DFT results

RbAuH2I4 (space group I222) was studied in r²SCAN+D4, where its volume equals 33.3 Å³/atom.
Within PBEsol, wurtzite beryllium sulphide is found to have a volume of 14.2 Å³/atom.
BaCaNi (space group P21/m) (under uniaxial strain of -1% in the [100] direction) was studied in PBEsol, where its volume equals 32.8 Å³/atom.
Within BEEF-vdW, Ba4O3 (space group P-43m) is found to have a volume of 32.7 Å³/atom.
Within PBEsol, cesium hexafluoroiodate(V) (space group R-3) ((10-10) plane strained biaxially by +2%) is found to have a volume of 20.3 Å³/atom.
Within HSE06, CsAgSe (space group P63/mmc) is found to have a volume of 32.9 Å³/atom.
Within vdW-DF2, Ag3Al5 (space group P2/m) is found to have a volume of 18.4 Å³/atom.
Within PBEsol, SrAg2GaSn (space group I4mm) is found to have a volume of 23.0 Å³/atom.
Within LDA, MgAl2GeN4 (space group Pm) is found to have a volume of 10.9 Å³/atom.
Within PBEsol, AsP7Sr5 (space group Cm) is found to have a volume of 25.4 Å³/atom.
Within PBEsol, Mg3Y (space group Pm-3m) is found to have a volume of 24.8 Å³/atom.
Within PBEsol, Sr2Ca3Bi2O2 (space group P-4m2) is found to have a volume of 25.5 Å³/atom.
Within rVV10, γ-indium(II) selenide (space group R3m) is found to have a volume of 30.6 Å³/atom.
Within SCAN, Sc2PN (space group R-3m) is found to have a volume of 14.7 Å³/atom.
MgMn5SSe5 (space group Cm) was studied in N12 (remark: not the ground state), where its volume equals 16.5 Å³/atom.
Within SCAN+rVV10, Ge2NbTaZr2 (space group Immm) is found to have a volume of 18.3 Å³/atom.
Within PBEsol, ZrCuIn (space group F-43m) is found to have a volume of 19.4 Å³/atom.
AlCNSi (space group P3m1) ((11-20) plane strained biaxially by +3%) was studied in PET-OMAD-S+D3(BJ) (machine-learned potential), where its volume equals 10.7 Å³/atom.
Sb3ScSe2Te4 (space group R3m) was studied in rVV10, where its volume equals 31.2 Å³/atom.
Within r²SCAN, As2BiCsZn4 (space group P4/mmm) (under uniaxial strain of +2% in the [001] direction) is found to have a volume of 25.7 Å³/atom.
Ge8Si3Sn (space group Pmm2) was studied in LDA, where its volume equals 22.0 Å³/atom.
Within PBEsol, Ni6SiAs (space group P4/mmm) is found to have a volume of 10.7 Å³/atom.
Nb2RuMo4 (space group R3m) was studied in PBEsol, where its volume equals 15.6 Å³/atom.
Rb2NaInI4 (space group P2/m) was studied in PBEsol, where its volume equals 42.3 Å³/atom.